- m-hafnium(IV) oxide, La on the Hf site adjacent to Al on the Hf site, in its lowest form at each charge: DFT-HSE06 (remark: not checked against measurements) relaxation volume (charge -2, Fermi level at the valence band top) 9.4 Å³, relaxation volume (charge -2, Fermi level at the conduction band bottom) 9.3 Å³, slope of the formation energy with tensile biaxial strain in the (001) plane (charge -2, Fermi level at the valence band top) -133 meV/%, slope of the formation energy with tensile strain under uniaxial stress along [100] (charge -2, Fermi level at the valence band top) -134 meV/%
- amorphous In-Ga-O with In:Ga = 1:1, Ga atom (bonded to 4 O; 2.50 Å from the defect) at interstitial H (charge +1; as a hydroxyl; nearest metals Ga at 2.5 Å, In at 2.7 Å, In at 2.7 Å, Ga at 2.8 Å and In at 3.1 Å): DFT-r2SCAN (remark: not checked against measurements; a learned potential made the glass; without the cell's charged background, about 0.2 eV higher per unit of positive charge; with the core hole its sign may differ) initial-state Ga 1s binding-energy shift (relative to its element's mean in the defect-free film) 0.02 eV, initial-state Ga 1s binding-energy shift (relative to the same atom without the defect) 0.10 eV
- α-quartz SiO₂(0001), geminal silanol density 9.7 nm⁻², band of the Si-O stretch of OH bonded to Si (mixed with the motion of the slab's own bonds; the higher in wavenumber of 2 such; one mode per cell) at the reacting site after the step O-H* + SiMe3(NMe2) → O-SiMe3* + HNMe2, 1.4 nm² cell: DFT-PBEsol (remark: not checked against measurements; the product may have lower forms) infrared intensity (per cell, field normal to the surface) 16 km/mol
- amorphous In-Ga-O with In:Ga = 1:2, O atom (bonded to 1 In and 2 Ga; 3.84 Å from the defect) at an O vacancy holding one H (charge -1; as H on metal; the missing O was bonded to 1 In and 2 Ga; nearest metals Ga at 1.5 Å, In at 1.6 Å, Ga at 2.3 Å, Ga at 3.3 Å and In at 3.4 Å): DFT-r2SCAN (remark: such values missed their lab check; a learned potential made the glass; metals trap two of the electrons, and in HSE06 such forms are almost never as stable as charge +1) quadrupole coupling C_Q of ¹⁷O 6.40 MHz, field-gradient asymmetry η 0.35
- monoclinic BiSbTe₃ (No. 10), Ag on the Bi site, an ordered alloy: DD-RSH-CAM distance from the Ag atom to its nearest neighbour, Te (charge -2) 2.79 Å, displacement of the Ag atom from the lattice site (charge -2) 0.84 Å
- H loss from adsorbed (CH₃)₃CNH₂ to give CH₃C(CH₂)(CH₃)NH₂* and H* on Rh(111) after preadsorption of 1.9 C5H5 per nm², 1.57 nm² cell: RPBE//rev-vdW-DF2 (remark: any barrier to entering the layer is left out) energy of the transition state relative to the gas-phase reactant 1.19 eV
- amorphous Ga-Zn oxide (Ga:Zn = 5:1), O atom (bonded to 3 Ga; 2.62 Å from the defect) at interstitial H (charge -1; as H on metal; nearest metals Ga at 1.5 Å, Ga at 2.5 Å, Ga at 2.8 Å, Ga at 2.9 Å and Ga at 2.9 Å): LAK on r2SCAN geometries (remark: such values missed their lab check; a learned potential made the glass; usually not the lowest form at this charge; includes a lasting rearrangement of the glass) quadrupole coupling C_Q of ¹⁷O 3.88 MHz
- H interstitial in amorphous In-Sn-Zn-O (In:Sn:Zn = 4:1:1), Fermi level at the conduction band minimum, against ½H2: DD-PBE0 (remark: a learned potential made the glass; the activation energy is too high, to judge by measurements on In-Ga-Zn oxides) standard deviation over samples of the lowest formation energy plus long-range migration barrier (charge +1) 0.14 eV
- process e⁻ + ScCl₂(NiPr₂) → ScCl₂ + NiPr₂⁻ (dissociative attachment, gas phase): r2SCAN-D4//ωB97X-D3(BJ) (remark: not checked against measurements) thermochemical threshold energy at 0 K 3.26 eV
- InGaZnO₄ in the amorphous phase, O atom (bonded to 2 Ga and 1 Zn; 3.20 Å from the defect) at an O vacancy (charge +2; the missing O was bonded to 1 In and 2 Zn; nearest metals Zn at 2.0 Å, In at 2.2 Å, Zn at 2.4 Å, Ga at 2.7 Å and Ga at 2.7 Å): DFT-r2SCAN (remark: such values missed their lab check; a learned potential made the glass) quadrupole coupling C_Q of ¹⁷O 5.78 MHz, field-gradient asymmetry η 0.41
- 4H-carborundum (No. 186), Ti on the Si site adjacent to P on the C site, 4H polytype, charge 0, spin 1/2, on the quasi-cubic site of C and the quasi-cubic site of Si, about Cs symmetry, nucleus: Ti with 4 C at 1.97 to 2.40 Å, 1 P at 2.36 Å and 1 Si at 2.63 Å, part of the defect and with the most spin: r2SCAN on HSE06 geometries (remark: transition-metal guests' couplings missed their lab check; not fully relaxed; much of the isotropic part may be the PAW potential's error; the orbital term is left out, and may be large; in a test radical the isotropic part was over 25% off the all-electron value) isotropic ⁴⁷Ti hyperfine coupling a 14.9 MHz
- octafluorocyclobutane adsorbed on a free monolayer of WS2, coverage 0.72 per nm², intact: ωB97M-V//r2SCAN+rVV10 (remark: not checked against measurements) adsorption energy (negative if bound) -0.38 eV
- HfSiO4 (I41/amd), Ti on Hf's site next to Y on Hf's site, charge 0, spin 1/2, about C1 symmetry, nucleus: Y with 8 O at 2.20 to 2.43 Å, part of the defect, 2.33 Å from the atom with the most spin: DFT-HSE06 net spin on the atom (in its Voronoi cell) 0.000 electrons, net d spin on the atom (in its PAW sphere) -0.001 electrons
- sapphire (aluminum(III) oxide), interstitial C, in its lowest form at each charge: DFT-r2SCAN (remark: a doubtful state; not checked against measurements) transition level above valence band (-1/-2) 4.71 eV, pressure coefficient of the transition level's height above the valence band (-1/-2) 14 meV/GPa, pressure coefficient of the transition level's depth below the conduction band (-1/-2) 35 meV/GPa
- the reaction AlCl3* → AlCl2* + Cl* on Al-terminated Al3Ta(110) precovered with 8.6 CH3 per nm², 1.4 nm² cell: r2SCAN+rVV10//rev-vdW-DF2 (remark: the same calculation in rev-vdW-DF2 missed its lab check on clean surfaces' barriers; an adsorbed state may be short-lived; the layer has a lower arrangement that the search missed; no saddle was found on the path) energy of the proposed path's top above the adsorbed reactant 1.58 eV
- SrF₂(111) surface, top Sr atom (originally bonded to 7 F) carrying 2 NMe2 (the surface has 2 F fewer), 1.29 nm² cell: r2SCAN+rVV10 Bader charge of the Sr atom 1.67 e, total Bader charge of the ligands -1.61 e, outward displacement of the Sr atom 0.05 Å, length of the Sr atom's shortest bond to the surface 2.48 Å, number of the Sr atom's remaining bonds to the surface 5
- Al(CH₃)₃ adsorbed on the (10-15) surface of Ru precovered with 2.4 Me-amd per nm², 1.69 nm² cell, Me-amd: N,N'-dimethylacetamidinate: optB88-vdW//rev-vdW-DF2 (remark: the same calculation in rev-vdW-DF2 missed its lab check on clean surfaces; an adsorbed state may be short-lived; it may split as it lands; the clean surface was searched harder than the layer; the clean surface's cell may differ in width) change in adsorption energy from the clean surface (positive if weaker) 0.60 eV
- the reaction H2O2* → 2 OH* on Ir(111) precovered with 1.9 (EtCp) per nm², 1.61 nm² cell: optB88-vdW//rev-vdW-DF2 (remark: the same calculation in rev-vdW-DF2 missed its lab check on clean surfaces' barriers; any barrier to entering the layer is left out) energy of the transition state relative to the gas-phase reactant -0.75 eV
- orthorhombic ZrSi₂ (zirconium disilicide) (No. 63), unsupported Ø 0.93 nm nanowire with [100] axial orientation, made, 15 atoms per repeat, as Zr5Si10: DFT-r2SCAN (remark: partly reconstructed from the ideal cut; magnetic here, unlike the bulk, perhaps spuriously) mean change in bond length on relaxing from the ideal cut -1.9 %, largest distance between nuclei across the wire 7.9 Å
- diamond(111), with one H on each top C atom, after adsorbing 1.1 HF per nm², 0.88 nm² cell: r2SCAN+rVV10 (remark: a rebuilt layer, which a real surface needn't reach; from a provisional projection; this coverage is unstable against its neighbours, or a lower structure was missed) mean F-C ICOHP (added F bonded to 1 C) -9.79 eV, mean F-C bond order ICOBI (added F bonded to 1 C) 0.79
- CoCl2(10-14), reaction Co(dmae)* + Cl* + Hdmae(g) → Co(dmae)2* + HCl(g) (dmae = 2-dimethylaminoethoxide) at a top Co atom (originally bonded to 5 Cl), 1.49 nm² cell: HSE06-D3(BJ)//r2SCAN+rVV10 (remark: not checked against measurements) reaction energy of the ligand's uptake -0.12 eV
- amorphous silicon oxycarbide with 9% C and no H (modelled as Si42C10O64), reaction Si-O + H2S → Si-SH + H-O of one molecule with one Si-O bond, at one 1.68 Å bond picked for a low transition state, with the attacked Si bonded to 3 O and 1 C, and the leaving O to 2 Si at an angle of 125° to the bond: rev-vdW-DF2 on r2SCAN+rVV10 geometries (remark: the same calculation in r2SCAN+rVV10 missed its lab check on reaction energies; the glass is a bond-switching model) reaction energy (from the free gas and the empty glass, negative if favourable) -0.51 eV
- gas-phase oxidative addition Ir(C₂H₄)(acac) + HI → IrH(C₂H₄)(acac)I, acac: acetylacetonate: collision theory for hard spheres 5 Å across (remark: not checked against measurements; no saddle was found, and the real rate may be far lower; may be far slower at low pressure) log10 of an upper bound on the rate constant in cm³ molecule⁻¹ s⁻¹ (100 °C, high-pressure limit) -9.6, log10 of an upper bound on the rate constant in cm³ molecule⁻¹ s⁻¹ (200 °C, high-pressure limit) -9.6, log10 of an upper bound on the rate constant in cm³ molecule⁻¹ s⁻¹ (300 °C, high-pressure limit) -9.5, log10 of an upper bound on the rate constant in cm³ molecule⁻¹ s⁻¹ (400 °C, high-pressure limit) -9.5
- amorphous SiOₓ with x = 1.75 (modelled as Si40O70), reaction Si-O + H2 → Si-H + H-O of one molecule with one Si-O bond, at one 1.62 Å bond picked as typical, with the attacked Si bonded to 4 O, and the leaving O to 2 Si at an angle of 125° to the bond, with the molecule beside it, before it reacts: r2SCAN+rVV10 (remark: the glass is a bond-switching model) distance from the attacked Si to the leaving O 1.63 Å, distance from the attacked Si to the molecule's attacking H 3.40 Å, distance from the molecule's attacking H to the transferred H 0.74 Å, distance from the leaving O to the transferred H 4.09 Å
- Mg-for-Ga substitution at a Ga dangling bond with three N back-bonds near the interface of SiO₂ on polar Al₀.₂₅Ga₀.₇₅N surfaces, 0.6 Å into the Al0.25Ga0.75N from interface 1, the metal face, (0001), of Al0.25Ga0.75N against SiO2: DFT-r2SCAN (remark: one site in one model; one charge is only metastable; includes a wider rearrangement of the stack; the same calculation in HSE06 missed its lab check) transition level above valence band of Al0.25Ga0.75N (+1/0) -0.45 eV
- clean (110) surface of rutile-phase TiO₂ following HBr adsorption to a coverage of 5.2 molecules/nm², 1.15 nm² cell: RPBE//r2SCAN+rVV10 (remark: a rebuilt layer, which a real surface needn't reach; sensitive to the slab's thickness) shift of the vacuum level from the unmodified surface (against the potential deep in the slab) 0.59 eV
- hydroxylated MgO(111) surface (13.1 bridging OH/nm²), band of the bend of OH bonded to three Mg (mixed with the bend of OH bonded to Hf and three Mg; the 4th highest in wavenumber of 4 such; 6 modes per cell) at the reacting site after the step O-H* + Hf(NMe2)4 → O-Hf(NMe2)3* + HNMe2, 0.9 nm² cell: rev-vdW-DF2 (remark: not checked against measurements; the product may have lower forms; less sure, as it couples to atoms that were held) infrared intensity (per cell, field normal to the surface) 28 km/mol
- gas-phase reaction MoO2Br2 + Si(NH2)4 → MoO2(NH2)Br + SiBr(NH2)3, second reactant: a molecular model of an amino group; surface modeled: silicon nitride: CCSD(T)//ωB97X-D3(BJ) (remark: not checked against measurements; the pair has a much lower bound form, so the molecule may stay on the site instead) reaction enthalpy at 298 K 14.5 kJ/mol
- amorphous In-Zn-O with In:Zn = 1:2, O atom (bonded to 2 In and 2 Zn; 2.58 Å from the defect) at interstitial H (charge -1; as H on metal; nearest metals Zn at 1.7 Å, Zn at 2.0 Å, In at 2.0 Å, In at 2.8 Å and Zn at 3.3 Å): DFT-r2SCAN (remark: such values missed their lab check; a learned potential made the glass; it may ionize in a larger cell; usually not the lowest form at this charge) quadrupole coupling C_Q of ¹⁷O -1.65 MHz, field-gradient asymmetry η 0.60
- N on O's site near the interface of amorphous Al2O3 on amorphous InGaZn4O7, 0.0 Å into the amorphous Al2O3 from interface 1, at a site bonded to 2 Al + 2 Zn: TASK (remark: one site in one model; shallow levels aren't counted; includes a wider rearrangement of the stack) stable charge with the Fermi level at the VBM of amorphous InGaZn4O7 2 e, stable charge with the Fermi level at the CBM of amorphous InGaZn4O7 -1 e
- Si(100)-(2×1), with one OH and one H on each dimer, and every OH on the same side of the row, band of the Mo-O stretch of O bonded to Mo and Si (mixed with the Si-O stretch of O bonded to Mo and Si; one mode per cell) at the reacting site before the step O-H* + O-MoO2Cl* → (O)2MoO2* + HCl (earlier: MoO2Cl2 binds at O-H and loses Cl as HCl), 1.2 nm² cell: DFT-PBEsol (remark: not checked against measurements; another conformer than in r2SCAN+rVV10) infrared intensity (per cell, field normal to the surface) 200 km/mol
- amorphous In-Ga-Zn oxide (In:Ga:Zn = 4:1:1), O atom (bonded to 3 In and 1 Zn; 3.88 Å from the defect) at interstitial H (charge -1; as a hydroxyl; nearest metals In at 2.6 Å, In at 2.7 Å, In at 2.7 Å, In at 3.0 Å and In at 3.1 Å): HSE06 on r2SCAN geometries (remark: such values missed their lab check; a learned potential made the glass; it may ionize in a larger cell; metals trap two of the electrons, and in HSE06 such forms are almost never as stable as charge +1) quadrupole coupling C_Q of ¹⁷O -2.42 MHz